{"formula": "fluorinated α-Al2O3(0001), with 5.1 terminal F and 5.1 bridging F per nm²", "case": "recoil ejection of AlF2 from the surface, kick along the outward normal to the group AlF2 as a whole with ligands that it shared with its neighbours, which has 2 Al-O and 2 F-Al bonds to the surface and whose Al lies 1.61 Å below the highest atom, 1.37 nm² cell at 0 K", "xc": "r²SCAN", "remark": "on a coarse k-mesh that may miss the band edges", "calculated slab Eg before the momentum kick [eV]": 6.56}
{"formula": "bare buckled-dimer Ge(100)-p(2×2) + O (1.6 nm⁻²)", "case": "recoil ejection of GeO from the surface, outward-normal kick to the whole GeO group incl. shared ligands, 3 Ge-Ge, 1 Ge-O and 1 O-Ge bonds to the surface, Ge 0.82 Å below the highest atom, 1.28 nm² cell, 0 K", "xc": "r²SCAN", "remark": "on a coarse k-mesh that may miss the band edges", "calculated slab Eg before the momentum kick [eV]": 0.72}
{"formula": "monolayer of MoS2, then modified (added Cl: 2.9 per nm²)", "case": "recoil ejection of Cl from the surface, kick along the outward normal to the Cl atom, which has 1 Cl-Mo bond to the surface and is outermost, 1.40 nm² cell at 0 K", "xc": "r²SCAN", "remark": "on a coarse k-mesh that may miss the band edges", "calculated slab Eg before the momentum kick [eV]": 0.30}